Simulation summary

Compound & Space group & Theory & Isotropic shear modulus μ (Hill approximation) [GPa] & VRH Young's modulus [GPa] & ω$_{max}$(Γ) of the simulation cell [1/cm] \\
\hline
Al2TaNbO8 & P2 & MACE-MPA-0 (machine-learned potential) & 85.86 & 224.3 & 796.7 \\